DFT results

hybrid DFT (HSE06) predicts that Rb4Mg2SnSi [Amm2] has a heat of formation of 0.0 eV atom⁻¹.
r²SCAN+D3(BJ) gives BaSbTe2F [P21/c] (on the lattice of BaSbSe2F) an average distance from each atom to its closest neighbor of 2.721 angstrom and an average distance from the Te site to the atoms in its nearest-neighbour shell of 2.930 angstrom.